First-principles data

crystal; symmetry; method; formation energy [eV per atom]
LiBe₅H₁₁; P2₁/c; r²SCAN; -0.13